DFT results

Compound	Symmetry	Case	Theory	Remark	Surface energy [J/m2]
FeAuZn	P4/nmm	(101) surface, 11.3 Å film	r²SCAN	-	1.37
Ta-Co compound Ta₅Co	Cmmm	(010) surface plane, 13.3 Å thick	HSE06	doubtful: it includes the strain energy of another functional's geometry	2.74
Mg-Sc-Ni compound MgScNi	P6̄2m	(101̄0) surface plane, 12.1 Å thick	MACE-MPA-0 (machine-learned potential)	-	1.12
PuOBr (100) surface	P4/nmm	8.1 Å thick	PBEsol+SOC	-	0.73
titanium iridium silicide Ti₂IrSi₂	C2/m	(010) surface plane, 3.9 Å thick	PET-OMAD-S (machine-learned potential)	-	2.30
CdGeN₂ (110) surface	I4̄2d	6.9 Å thick	HSE06	-	1.58
molybdenum cobalt boride Mo₂CoB₂	Immm	(100) surface plane, 6.3 Å thick	MACE-MPA-0 (machine-learned potential)	-	3.68
Mg-Ag-Bi compound MgAgBi	F4̄3m	(110) surface plane, 7.0 Å thick	HSEsol	doubtful: it includes the strain energy of another functional's geometry	0.63
iron aluminum germanide FeAl₆Ge₂	P6̄2m	(101̄0) surface plane, 5.8 Å thick	r²SCAN+rVV10	-	0.94
Mg2NiSi	P63/mmc	(10-10) surface, 10.6 Å film	LDA	doubtful: it includes the strain energy of another functional's geometry	1.56
Pt-Au-Zn compound Pt₂AuZn₃	P4/mmm	(110) surface plane, 4.0 Å thick	HSE06	doubtful: it includes the strain energy of another functional's geometry	1.41
Fe-Co-Ni compound FeCo₄Ni₈	C2/m	(110) surface plane, 9.5 Å thick	BEEF-vdW	doubtful: it includes the strain energy of another functional's geometry	2.47
Ru-Rh-Pt compound Ru₄RhPt₃	P4mm	(110) surface plane, 7.6 Å thick	PET-OMAD-S (machine-learned potential)	-	2.75
sodium lithium chromium oxide NaLi₂CrO₄	I4̄2m	(100) surface plane, 10.0 Å thick	HSE06	doubtful: it includes the strain energy of another functional's geometry	0.63
magnesium zinc selenide MgZn₂Se₃	I4̄m2	(100) surface plane, 10.1 Å thick	HSE03	doubtful: it includes the strain energy of another functional's geometry	0.40
BaPt₂GeBi (010) surface	P2₁/m	9.3 Å thick	r²SCAN	-	0.65
Ti-Au-Zn compound TiAuZn₂	F4̄3m	(110) surface plane, 4.4 Å thick	LDA	doubtful: it includes the strain energy of another functional's geometry	1.51
D019 Ir₃W (0001) surface	-	4.4 Å thick	PBEsol	-	2.90
Sr-Mg-Au-Sn compound Sr₃Mg₂Au₃Sn	Amm2	(110) surface plane, 8.2 Å thick	r²SCAN+D3(BJ)+SOC	doubtful: it includes the strain energy of another functional's geometry	0.97
HfPd2Ag	P4/mmm	(110) surface, 12.0 Å film	PBEsol	-	1.55
potassium gold cadmium sulfide KAuCdS₂	P2/c	(010) surface plane, 16.0 Å thick	HSE06	-	0.45
Ti-In compound Ti₅In₄	I4/mmm	(110) surface plane, 14.3 Å thick	MACE-MPA-0 (machine-learned potential)	-	1.28
ordered CdS₀.₇₅Te₀.₂₅ (112̄0) surface	R3m	6.3 Å thick	PBEsol	-	0.36
CdNa₂SiSe₄ (100) surface	I4̄2m	11.2 Å thick	HISS	doubtful: it includes the strain energy of another functional's geometry	0.20
La-Rh-Pt-In compound La₃RhPt₂In₃	P6̄2m	(101̄0) surface plane, 13.3 Å thick	PBEsol	-	1.21
AuCsClF₂ (010) surface	C2/m	9.8 Å thick	PET-MAD-S 1.6 (machine-learned potential)	-	0.17
AgPS (100) surface	Pnma	11.8 Å thick	PBEsol	-	0.29
FeCo3Pd3	Imm2	(100) surface, 5.3 Å film	HSE06	doubtful: it includes the strain energy of another functional's geometry	1.70
magnesium sulfide MgS₂	R3̄m	(112̄0) surface plane, 5.9 Å thick	LDA	doubtful: it includes the strain energy of another functional's geometry	0.82
Sr₄SbBr₅ (010) surface	C2/m	6.9 Å thick	PBEsol	-	0.43
Zr6C2N	P42/mnm	(001) surface, 10.0 Å film	HSE06	doubtful: it includes the strain energy of another functional's geometry	2.66
Sc-Co-Al compound Sc₂Co₃Al	P6₃/mmc	(101̄0) surface plane, 4.3 Å thick	r²SCAN	doubtful: the reference from which the result counts may be unsound	1.69